Simulation summary

| crystal | space group | case | functional | result |
|---|---|---|---|---|
| orthorhombic ordered In0.5Al0.5BP2 | Amm2, #38 | - | r2SCAN | hole effective mass (harmonic mean over directions) 0.293 m0 |
| Ru3Co5 | Pmm2 | +3% biaxial strain in the (010) plane, other dimensions held | LDA | electronic density of states near the Fermi level (within about 0.2 eV) 1.643 states/eV per atom; energy difference ΔE with respect to the unstrained lattice 44.51 meV/atom; mean in-plane normal stress in the tension-positive convention 20.05 GPa |
| tetragonal Ba2 Cr1 O5 Sr1 | I4/mcm, #140 | - | PBE+U | magnetization M 0.00 Bohr magnetons per atom |
| monoclinic Ga2 Hg1 Sn1 | Cm, #8 | in the HgPb2Sn lattice | PBEsol | N(EF) 0.519 states/eV per atom |